Formula  System  Method  Remark  Result
polar orthorhombic ZrO2 with Sn substituting for 6.25% of the cations  fully relaxed at zero stress, one Zr30Sn2O64 special quasirandom structure, uniform switching path that exchanges the polar and spacer layers  r2SCAN+rVV10  not checked against measurements  energy of the reversed state relative to the start, with the dopants left in place 0.0 meV per formula unit; spontaneous polarization (half the charge switched along c) 51.6 μC/cm²
polar orthorhombic Hf0.5Zr0.5O2 with Te substituting for 12.5% of the cations  fully relaxed at zero stress, one Hf14Zr14Te4O64 special quasirandom structure, uniform switching path that exchanges the polar and spacer layers  r2SCAN meta-GGA  not checked against measurements  energy of the reversed state relative to the start, with the dopants left in place 5.9 meV per formula unit; spontaneous polarization (half the charge switched along c) 42.3 μC/cm²
polar orthorhombic (Pca21) Hf0.5Zr0.5O2 with Al on 3.12% of the cation sites and F on 1.56% of the anion sites  stress-free, one quasi-random Zr16Hf15AlO63F cell, uniform polarization reversal with the polar and spacer layers swapping roles  DFT (PBEsol)  not checked against measurements  energy of the reversed state relative to the start, with the dopants left in place 15.2 meV per formula unit; spontaneous polarization (half the charge switched along c) 50.4 μC/cm²
HfO2 (polar orthorhombic Pca2₁) doped with Sr on 3.12% of the cation sublattice and charge-balanced by vacancies on 1.56% of O sites  0% biaxially strained (111) film, disorder represented by a single Hf31SrO63 SQS, concerted polarization flip, polar and spacer layers exchanging roles  DFT (PBEsol)  not checked against measurements  energy of the reversed state relative to the start, with the dopants left in place 21.3 meV per formula unit; spontaneous polarization (half the charge switched along c) 50.0 μC/cm²
cerium-doped Pca2_1 HfO2 (12.5% of cation sites) with the dopants filling neighbouring cation planes perpendicular to the polar c axis successively  stress-free Hf28Ce4O64 supercell, uniform polarization switching with interchange of the polar and nonpolar layers  r2SCAN+rVV10  not checked against measurements  energy of the reversed state relative to the start, with the dopants left in place 0.0 meV per formula unit; spontaneous polarization (half the charge switched along c) 48.6 μC/cm²
polar orthorhombic (Pca21) HfO2 with La on 6.25% of the cation sites and W on 3.12% of the cation sites  stress-free, one quasi-random Hf29La2WO64 cell, uniform polarization reversal with the polar and spacer layers swapping roles  DFT (PBEsol)  not checked against measurements  energy of the reversed state relative to the start, with the dopants left in place 2.4 meV per formula unit; spontaneous polarization (half the charge switched along c) 52.2 μC/cm²
cation-codoped polar orthorhombic ZrO2 containing Sc (12.5% of cation sites) and Nb (12.5% of cation sites)  fully relaxed at zero stress, one Zr24Sc4Nb4O64 special quasirandom structure, uniform switching path that exchanges the polar and spacer layers  DFT (PBEsol)  not checked against measurements  energy of the reversed state relative to the start, with the dopants left in place 2.8 meV per formula unit; spontaneous polarization (half the charge switched along c) 55.1 μC/cm²
polar orthorhombic Hf0.5Zr0.5O2 with Si substituting for 6.25% of the cations  fully relaxed at zero stress, one Hf15Zr15Si2O64 special quasirandom structure, uniform switching path that exchanges the polar and spacer layers  DFT-LDA  not checked against measurements  energy of the reversed state relative to the start, with the dopants left in place -2.2 meV per formula unit; spontaneous polarization (half the charge switched along c) 44.7 μC/cm²
HfO2 (polar orthorhombic Pca2₁) doped with Mg on 3.12% of the cation sublattice and charge-balanced by vacancies on 1.56% of O sites  +3% biaxially strained (111) film, disorder represented by a single Hf31MgO63 SQS, concerted polarization flip, polar and spacer layers exchanging roles  DFT-LDA  not checked against measurements  energy of the reversed state relative to the start, with the dopants left in place 11.5 meV per formula unit; spontaneous polarization (half the charge switched along c) 45.3 μC/cm²
polar orthorhombic (Pca21) HfO2 with Nb on 3.12% of the cation sites and N on 1.56% of the anion sites  stress-free, one quasi-random Hf31NbO63N cell, uniform polarization reversal with the polar and spacer layers swapping roles  DFT (PBEsol)  not checked against measurements  energy of the reversed state relative to the start, with the dopants left in place 1.8 meV per formula unit; spontaneous polarization (half the charge switched along c) 54.9 μC/cm²
o-ZrO2:Ge (Pca2₁, 6.25% of cations) with the dopants filling successive neighbouring cation planes stacked along [010]  zero stress, Zr30Ge2O64 supercell, homogeneous polarization switching via the tetragonal phase  r2SCAN+rVV10  not checked against measurements  energy of the reversed state relative to the start, with the dopants left in place 0.4 meV per formula unit; spontaneous polarization (half the charge switched along c) 42.1 μC/cm²
wurtzite AlN with 41.7% Sc on the cation sublattice  stress-free, single Al28Sc20N48 special quasirandom structure, collective polarization reversal through the hexagonal-BN-like intermediate  DFT (PBEsol)  not checked against measurements  energy of the reversed state relative to the start, with the dopants left in place -2.2 meV per formula unit
Pca2_1 Hf0.5Zr0.5O2:(La,Y) with 3.12% La and 3.12% Y on the cation sublattice and 1.56% charge-compensating V_O on the O sublattice  fully relaxed at zero stress, one Hf15Zr15LaYO63 special quasirandom structure, uniform switching path that exchanges the polar and spacer layers  r2SCAN+rVV10  not checked against measurements  energy of the reversed state relative to the start, with the dopants left in place 17.1 meV per formula unit; spontaneous polarization (half the charge switched along c) 47.9 μC/cm²
Pca2_1 HfO2:(Y,Ce) with 6.25% Y and 3.12% Ce on the cation sublattice and 1.56% charge-compensating V_O on the O sublattice  fully relaxed at zero stress, one Hf29Y2CeO63 special quasirandom structure, uniform switching path that exchanges the polar and spacer layers  DFT (PBEsol)  not checked against measurements  energy of the reversed state relative to the start, with the dopants left in place 20.6 meV per formula unit; spontaneous polarization (half the charge switched along c) 46.9 μC/cm²
cation-codoped polar orthorhombic HfO2 containing Y (6.25% of cation sites) and Nb (6.25% of cation sites)  fully relaxed at zero stress, one Hf28Y2Nb2O64 special quasirandom structure, uniform switching path that exchanges the polar and spacer layers  r2SCAN meta-GGA  not checked against measurements  energy of the reversed state relative to the start, with the dopants left in place -1.5 meV per formula unit; spontaneous polarization (half the charge switched along c) 51.6 μC/cm²
cation-codoped polar orthorhombic ZrO2 containing Ga (3.12% of cation sites) and Nb (3.12% of cation sites)  fully relaxed at zero stress, one Zr30GaNbO64 special quasirandom structure, uniform switching path that exchanges the polar and spacer layers  r2SCAN+rVV10  not checked against measurements  energy of the reversed state relative to the start, with the dopants left in place -1.2 meV per formula unit; spontaneous polarization (half the charge switched along c) 51.0 μC/cm²
Hf0.5Zr0.5O2 (polar orthorhombic Pca2₁) doped with Fe on 6.25% of the cation sublattice and charge-balanced by vacancies on 1.56% of O sites  fully relaxed at zero stress, one Hf15Zr15Fe2O63 special quasirandom structure, uniform switching path that exchanges the polar and spacer layers  r2SCAN meta-GGA  not checked against measurements  energy of the reversed state relative to the start, with the dopants left in place 13.3 meV per formula unit; spontaneous polarization (half the charge switched along c) 46.3 μC/cm²
polar orthorhombic (Pca21) HfO2 with uncompensated vacancies on 1.56% of the O sites  (001) film at +2% biaxial strain, Hf32O63 cell, uniform polarization reversal through the tetragonal structure  r2SCAN meta-GGA  not checked against measurements; the tetragonal structure is no minimum here, so the path may pass by others  energy of the reversed state relative to the start, with the dopants left in place 0.0 meV per formula unit; spontaneous polarization (half the charge switched along c) 44.8 μC/cm²
Pca2_1 HfO2:(Gd,Sc) with 3.12% Gd and 3.12% Sc on the cation sublattice and 1.56% charge-compensating V_O on the O sublattice  fully relaxed at zero stress, one Hf30GdScO63 special quasirandom structure, uniform switching path that exchanges the polar and spacer layers  DFT (PBEsol)  not checked against measurements  energy of the reversed state relative to the start, with the dopants left in place 18.8 meV per formula unit; spontaneous polarization (half the charge switched along c) 50.9 μC/cm²
HfO2 (polar orthorhombic Pca2₁) doped with Ca on 3.12% of the cation sublattice and charge-balanced by vacancies on 1.56% of O sites  +1% biaxially strained (111) film, disorder represented by a single Hf31CaO63 SQS, concerted polarization flip, polar and spacer layers exchanging roles  DFT-LDA  not checked against measurements  energy of the reversed state relative to the start, with the dopants left in place 16.1 meV per formula unit; spontaneous polarization (half the charge switched along c) 51.0 μC/cm²
polar o-phase HfO2 (Pca2_1) doped with Sc on 6.25% of cation sites, with 1.56% of the O sites vacant for charge compensation and a further 1.56% vacant uncompensated  fully relaxed at zero stress, one Hf30Sc2O62 special quasirandom structure, uniform switching path that exchanges the polar and spacer layers  DFT (PBEsol)  not checked against measurements  energy of the reversed state relative to the start, with the dopants left in place 10.1 meV per formula unit; spontaneous polarization (half the charge switched along c) 54.3 μC/cm²
HfO2 (polar orthorhombic Pca2₁) doped with In on 6.25% of the cation sublattice and charge-balanced by vacancies on 1.56% of O sites  fully relaxed at zero stress, one Hf30In2O63 special quasirandom structure, uniform switching path that exchanges the polar and spacer layers  r2SCAN meta-GGA  not checked against measurements  energy of the reversed state relative to the start, with the dopants left in place 7.8 meV per formula unit; spontaneous polarization (half the charge switched along c) 48.5 μC/cm²
polar orthorhombic (Pca21) ZrO2 with Al on 6.25% of the cation sites and Ta on 6.25% of the cation sites  stress-free, one quasi-random Zr28Al2Ta2O64 cell, uniform polarization reversal with the polar and spacer layers swapping roles  DFT (PBEsol)  not checked against measurements  energy of the reversed state relative to the start, with the dopants left in place 8.6 meV per formula unit; spontaneous polarization (half the charge switched along c) 48.4 μC/cm²
polar orthorhombic (Pca21) HfO2 with Si on 6.25% of the cation sites  (111) film at +2% biaxial strain, one quasi-random Hf30Si2O64 cell, uniform polarization reversal with the polar and spacer layers swapping roles  DFT (PBEsol)  not checked against measurements; the polar phase is strongly distorted  energy of the reversed state relative to the start, with the dopants left in place -0.8 meV per formula unit; spontaneous polarization (half the charge switched along c) 30.6 μC/cm²
polar orthorhombic (Pca21) HfO2 with Al on 6.25% of the cation sites and compensating vacancies on 1.56% of the O sites, with the dopants filling adjacent cation planes in turn, normal to the polar phase's b axis  stress-free, Hf30Al2O63 cell, uniform polarization reversal with the polar and spacer layers swapping roles  DFT-LDA  not checked against measurements  energy of the reversed state relative to the start, with the dopants left in place 9.6 meV per formula unit; spontaneous polarization (half the charge switched along c) 47.9 μC/cm²
polar orthorhombic Hf0.25Zr0.75O2 with Ce substituting for 6.25% of the cations  fully relaxed at zero stress, one Zr23Hf7Ce2O64 special quasirandom structure, uniform switching path that exchanges the polar and spacer layers  r2SCAN+rVV10  not checked against measurements  energy of the reversed state relative to the start, with the dopants left in place -1.2 meV per formula unit; spontaneous polarization (half the charge switched along c) 51.3 μC/cm²
ferroelectric orthorhombic (Pca2_1) Hf0.25Zr0.75O2 with 6.25% uncompensated oxygen vacancies (per O site)  fully relaxed, one Zr24Hf8O60 SQS, uniform switching through the tetragonal P4_2/nmc structure  r2SCAN meta-GGA  not checked against measurements; an electronic state is unsure  energy of the reversed state relative to the start, with the dopants left in place 11.5 meV per formula unit
ferroelectric orthorhombic (Pca2_1) ZrO2 with 3.12% uncompensated oxygen vacancies (per O site)  stress-free Zr32O62 supercell, uniform polarization switching with interchange of the polar and nonpolar layers  r2SCAN meta-GGA  not checked against measurements; an electronic state is unsure  energy of the reversed state relative to the start, with the dopants left in place 13.9 meV per formula unit; spontaneous polarization (half the charge switched along c) 52.8 μC/cm²
HfO2 (polar orthorhombic Pca2₁) doped with Pb on 3.12% of the cation sublattice and charge-balanced by vacancies on 1.56% of O sites  fully relaxed at zero stress, one Hf31PbO63 special quasirandom structure, uniform switching path that exchanges the polar and spacer layers  r2SCAN meta-GGA  not checked against measurements  energy of the reversed state relative to the start, with the dopants left in place 24.2 meV per formula unit; spontaneous polarization (half the charge switched along c) 48.4 μC/cm²
polar orthorhombic (Pca21) Hf0.5Zr0.5O2 with Lu on 6.25% of the cation sites and Ta on 6.25% of the cation sites  stress-free, one quasi-random Hf14Zr14Lu2Ta2O64 cell, uniform polarization reversal with the polar and spacer layers swapping roles  r2SCAN meta-GGA  not checked against measurements  energy of the reversed state relative to the start, with the dopants left in place -1.8 meV per formula unit; spontaneous polarization (half the charge switched along c) 51.8 μC/cm²
polar orthorhombic (Pca21) HfO2 with Nd on 6.25% of the cation sites and compensating vacancies on 1.56% of the O sites  stress-free, one quasi-random Hf30Nd2O63 cell, uniform polarization reversal with the polar and spacer layers swapping roles  r2SCAN meta-GGA  not checked against measurements  energy of the reversed state relative to the start, with the dopants left in place 22.9 meV per formula unit; spontaneous polarization (half the charge switched along c) 45.8 μC/cm²
ferroelectric orthorhombic (Pca2_1) ZrO2 with 6.25% uncompensated oxygen vacancies (per O site)  stress-free Zr32O60 supercell, uniform polarization switching with interchange of the polar and nonpolar layers  DFT (PBEsol)  not checked against measurements; an electronic state is unsure; a structure has almost no gap, so the k-mesh may be too coarse  energy of the reversed state relative to the start, with the dopants left in place 30.2 meV per formula unit